Calculated properties

Calculations on the gas-phase abstraction Co(Me-amd)2 + H → Co(CH3NC(CH2)NCH3)(Me-amd) + H2 (Me-amd: N,N'-dimethylacetamidinate) with transition-state theory with Eckart tunneling on PBE0-D3(BJ)//ωB97X-D3(BJ) (remark: not checked against measurements) yield a log10 k at 100 °C (high-pressure limit, k in cm³ molecule⁻¹ s⁻¹) of -13.5, a log10 k at 200 °C (high-pressure limit, k in cm³ molecule⁻¹ s⁻¹) of -12.9, a log10 k at 300 °C (high-pressure limit, k in cm³ molecule⁻¹ s⁻¹) of -12.5 and a log10 k at 400 °C (high-pressure limit, k in cm³ molecule⁻¹ s⁻¹) of -12.2.
Calculations on F on O's site next to interstitial H in cubic Sc2O3 (Ia-3) (charge -1, C1 symmetry, local vibrational mode: the highest of 3) with r2SCAN yield a harmonic frequency of 1406 cm⁻¹, an ω_harm (80-site cell, 1 k-point) of 1429 cm⁻¹ and a harmonic wavenumber with deuterium substituted for the hydrogen atom of the defect of 1006 cm⁻¹.
Calculations on a Ta interstitial defect in alpha-aluminum(III) oxide (q = +1, S = 1, approximate S6 symmetry) with DD-PBE0 on HSE06 geometries yield an integrated spin density summed over all Al sites of 0.13 electrons, an integrated spin density summed over all O sites of 0.55 electrons and an integrated spin density summed over all Ta sites of 1.33 electrons.
With r2SCAN, we obtain for Y diffusion by exchange with a vacancy in nickel monoaluminide (Pm-3m, #221) (substitutional on the Al site, paired with V_Al) a net Bader charge of the Y atom in the transition state of 1.46 e, a magnetic moment of Y at the transition state of 0 μB, a relaxation volume ΔV_rel at the transition state of 14.4 Å³, a d_min(Y-Ni) at the TS of 2.57 Å and a d_min(Y-Al) at the TS of 2.94 Å.